Simulation summary

| compound | space group | method | result |
|---|---|---|---|
| Lu2LiTe3 | C2/m | r²SCAN+rVV10 | spin polarisation of the current, negative for the minority spin 0.00 %; root-mean-square Fermi velocity 5.92 10⁵ m/s; lowest plasma frequency of any direction 3.19 eV; resistivity times mean free path 24.8 10⁻¹⁶ Ω m²; resistivity times mean free path, along the best axis 22.8 10⁻¹⁶ Ω m²; resistivity times mean free path, along the worst axis 29.6 10⁻¹⁶ Ω m² |
| AlY2Ge3 | Pnma | r2SCAN | spin polarisation of the current, negative for the minority spin 0.00 %; lowest plasma frequency of any direction 1.97 eV; highest plasma frequency of any direction 4.03 eV; resistivity times mean free path 28.7 10⁻¹⁶ Ω m²; resistivity times mean free path, along the best axis 15.7 10⁻¹⁶ Ω m²; resistivity times mean free path, along the worst axis 56.4 10⁻¹⁶ Ω m² |
| ZrHfN2 | P4/mmm | r2SCAN | spin polarisation of the current, negative for the minority spin 0.00 %; lowest plasma frequency of any direction 8.99 eV; highest plasma frequency of any direction 9.12 eV; resistivity times mean free path 6.7 10⁻¹⁶ Ω m²; resistivity times mean free path, along the best axis 6.6 10⁻¹⁶ Ω m²; resistivity times mean free path, along the worst axis 6.8 10⁻¹⁶ Ω m² |
| Ti3GeN2 | P63/mmc | r2SCAN | spin polarisation of the current, negative for the minority spin 0.00 %; lowest plasma frequency of any direction 3.44 eV; highest plasma frequency of any direction 3.67 eV; resistivity times mean free path 14.9 10⁻¹⁶ Ω m²; resistivity times mean free path, along the best axis 13.9 10⁻¹⁶ Ω m²; resistivity times mean free path, along the worst axis 17.3 10⁻¹⁶ Ω m² |